DFT results

r2SCAN predicts that Y8Rh3Pt2 (Cmmm) has an electrons per atom (filled shells, Y 4d) of 2.0, a band centre from the Fermi level (filled shells, Y 4d) of -2.20 eV, an electrons per atom (filled shells, Rh 4d) of 8.4, a band centre from the Fermi level (filled shells, Rh 4d) of -2.64 eV, an electrons per atom (filled shells, Pt 5d) of 9.0 and a band centre from the Fermi level (filled shells, Pt 5d) of -3.88 eV.

r2SCAN+rVV10 predicts that SrLaBi (I4/mmm) has an electrons per atom (filled shells, Bi 6p) of 4.3 and a band centre from the Fermi level (filled shells, Bi 6p) of -2.38 eV.

r2SCAN+rVV10 gives C10H6Br2O2S3 (P-1) an electrons per atom (filled shells, C 2p) of 2.7, a band centre from the valence band top (filled shells, C 2p) of -5.30 eV, an electrons per atom (filled shells, H 1s) of 0.6, a band centre from the valence band top (filled shells, H 1s) of -6.29 eV, an electrons per atom (filled shells, O 2p) of 4.8 and a band centre from the valence band top (filled shells, O 2p) of -3.96 eV.

r2SCAN+rVV10 gives C6H14Cl4N4 (Pnnm) an electrons per atom (filled shells, C 2p) of 2.6, a band centre from the valence band top (filled shells, C 2p) of -5.27 eV, an electrons per atom (filled shells, H 1s) of 0.5, a band centre from the valence band top (filled shells, H 1s) of -7.22 eV, an electrons per atom (filled shells, N 2p) of 3.9 and a band centre from the valence band top (filled shells, N 2p) of -7.77 eV.

r2SCAN+rVV10 gives In6IBr5 (C2/m, No. 12) an electrons per atom (filled shells, In 5s) of 1.8, a band centre from the valence band top (filled shells, In 5s) of -3.49 eV, an electrons per atom (filled shells, In 5p) of 1.0, an electrons per atom (filled shells, I 5p) of 5.2, a band centre from the valence band top (filled shells, I 5p) of -2.92 eV and an electrons per atom (filled shells, Br 4p) of 5.3.

r2SCAN+rVV10 predicts that RhTeI (C2/m, No. 12) has an electrons per atom (filled shells, I 5p) of 5.2 and a band centre from the valence band top (filled shells, I 5p) of -3.34 eV.

r2SCAN+U predicts that Bi2NiRuO6 (P21/c, No. 14) has an electrons per atom (filled shells, Ru 4d) of 6.0, a band centre from the valence band top (filled shells, Ru 4d) of -3.38 eV, an electrons per atom (filled shells, O 2p) of 5.0 and a band centre from the valence band top (filled shells, O 2p) of -4.00 eV.

r2SCAN predicts that La5CoAu2N (Cmc21, No. 36) has an electrons per atom (filled shells, La 5d) of 2.0, a band centre from the Fermi level (filled shells, La 5d) of -2.03 eV, an electrons per atom (filled shells, La 4f) of 0.2, a band centre from the Fermi level (filled shells, La 4f) of -2.01 eV, an electrons per atom (filled shells, Co 3d) of 8.0 and a band centre from the Fermi level (filled shells, Co 3d) of -1.79 eV.

r2SCAN gives SrMgGa3 (Cmcm) an electrons per atom (filled shells, Ga 4s) of 1.2, a band centre from the Fermi level (filled shells, Ga 4s) of -6.41 eV, an electrons per atom (filled shells, Ga 4p) of 2.7 and a band centre from the Fermi level (filled shells, Ga 4p) of -2.24 eV.

r2SCAN+rVV10 gives Hg(PF6)I (P1, No. 1) an electrons per atom (filled shells, F 2p) of 5.6 and a band centre from the valence band top (filled shells, F 2p) of -4.28 eV.

r2SCAN gives Sc3RuGa2 (P4/mmm, No. 123) an electrons per atom (filled shells, Sc 3d) of 1.9, a band centre from the Fermi level (filled shells, Sc 3d) of -1.94 eV, an electrons per atom (filled shells, Ru 4d) of 7.4, a band centre from the Fermi level (filled shells, Ru 4d) of -2.18 eV, an electrons per atom (filled shells, Ga 4s) of 1.2 and a band centre from the Fermi level (filled shells, Ga 4s) of -6.63 eV.

r2SCAN predicts that Ba3EuRu2O9 (P63/mmc) has an electrons per atom (filled shells, Ba 5p) of 5.9, a band centre from the Fermi level (filled shells, Ba 5p) of -12.68 eV, an electrons per atom (filled shells, Eu 5d) of 1.3, a band centre from the Fermi level (filled shells, Eu 5d) of -4.09 eV, an electrons per atom (filled shells, Eu 4f) of 6.3 and a band centre from the Fermi level (filled shells, Eu 4f) of -0.84 eV.

r2SCAN predicts that FePd4Au5 (C2/m, No. 12) has an electrons per atom (filled shells, Fe 3d) of 6.4, a band centre from the Fermi level (filled shells, Fe 3d) of -3.84 eV, an electrons per atom (filled shells, Pd 4d) of 9.4, a band centre from the Fermi level (filled shells, Pd 4d) of -2.46 eV, an electrons per atom (filled shells, Au 5d) of 9.7 and a band centre from the Fermi level (filled shells, Au 5d) of -4.35 eV.

r2SCAN gives Sc3VC3 (Cmcm, No. 63) an electrons per atom (filled shells, Sc 3d) of 1.7, an electrons per atom (filled shells, V 3d) of 3.7, a band centre from the Fermi level (filled shells, V 3d) of -2.10 eV, an electrons per atom (filled shells, C 2p) of 3.5 and a band centre from the Fermi level (filled shells, C 2p) of -2.26 eV.

r2SCAN predicts that Ba2MgPt3Ga4 (P-4m2, No. 115) has an electrons per atom (filled shells, Ga 4p) of 2.4 and a band centre from the Fermi level (filled shells, Ga 4p) of -2.74 eV.

r2SCAN gives Sc2Ti4Si3N3 (C2/c, No. 15) an electrons per atom (filled shells, Sc 3d) of 1.8, a band centre from the Fermi level (filled shells, Sc 3d) of -2.80 eV, an electrons per atom (filled shells, Ti 3d) of 2.8, a band centre from the Fermi level (filled shells, Ti 3d) of -2.91 eV, an electrons per atom (filled shells, Si 3p) of 3.0 and a band centre from the Fermi level (filled shells, Si 3p) of -3.81 eV.

r2SCAN+rVV10 predicts that Li2BaThBr8 (P2/m) has an electrons per atom (filled shells, Ba 5p) of 6.0, a band centre from the valence band top (filled shells, Ba 5p) of -11.37 eV, an electrons per atom (filled shells, Th 6d) of 2.1, an electrons per atom (filled shells, Th 5f) of 0.6, a band centre from the valence band top (filled shells, Th 5f) of -1.03 eV and an electrons per atom (filled shells, Br 4p) of 5.5.

r2SCAN predicts that LiBi3O4Cl2 (Amm2, No. 38) has an electrons per atom (filled shells, Cl 3p) of 5.6 and a band centre from the valence band top (filled shells, Cl 3p) of -1.56 eV.

r2SCAN+U gives Sr2Pb2SmCu3O8 (P4/mmm, No. 123) an electrons per atom (filled shells, Pb 6s) of 1.8, a band centre from the valence band top (filled shells, Pb 6s) of -6.65 eV, an electrons per atom (filled shells, Pb 6p) of 1.2, a band centre from the valence band top (filled shells, Pb 6p) of -3.22 eV, an electrons per atom (filled shells, Sm 5d) of 1.3 and a band centre from the valence band top (filled shells, Sm 5d) of -3.67 eV.

r2SCAN+rVV10 predicts that C14H15ClN2O2S (P-1, No. 2) has an electrons per atom (filled shells, N 2p) of 3.6, a band centre from the valence band top (filled shells, N 2p) of -5.93 eV, an electrons per atom (filled shells, S 3p) of 4.4, a band centre from the valence band top (filled shells, S 3p) of -1.23 eV, an electrons per atom (filled shells, Cl 3p) of 5.1 and a band centre from the valence band top (filled shells, Cl 3p) of -3.40 eV.

r2SCAN predicts that AgAsO3 (R-3, No. 148) has an electrons per atom (filled shells, Ag 4d) of 9.9, a band centre from the valence band top (filled shells, Ag 4d) of -1.65 eV, an electrons per atom (filled shells, As 4s) of 0.7, a band centre from the valence band top (filled shells, As 4s) of -10.50 eV, an electrons per atom (filled shells, As 4p) of 1.2 and a band centre from the valence band top (filled shells, As 4p) of -6.37 eV.

r2SCAN+U predicts that RbMn(SO4)2 (C2/m, No. 12) has an electrons per atom (filled shells, O 2p) of 4.9 and a band centre from the valence band top (filled shells, O 2p) of -3.29 eV.

r2SCAN predicts that BaCuSn2 (Cmcm, No. 63) has an electrons per atom (filled shells, Ba 5p) of 6.0, a band centre from the Fermi level (filled shells, Ba 5p) of -14.32 eV, an electrons per atom (filled shells, Cu 3d) of 9.7, a band centre from the Fermi level (filled shells, Cu 3d) of -3.57 eV, an electrons per atom (filled shells, Sn 5s) of 1.6 and a band centre from the Fermi level (filled shells, Sn 5s) of -7.42 eV.

r2SCAN gives RbNi2S3 (R-3m, No. 166) an electrons per atom (filled shells, Rb 4p) of 6.0, a band centre from the valence band top (filled shells, Rb 4p) of -11.27 eV, an electrons per atom (filled shells, Ni 3d) of 8.7, a band centre from the valence band top (filled shells, Ni 3d) of -1.54 eV, an electrons per atom (filled shells, S 3p) of 4.7 and a band centre from the valence band top (filled shells, S 3p) of -3.26 eV.